Ag4I3Br (I-42m)
functional: r²SCAN
hole effective mass (harmonic mean over directions): 0.511 mₑ

Na2NbO3F (I4mm)
functional: vdW-DF3-opt1
hole effective mass (harmonic mean over directions): 1.645 mₑ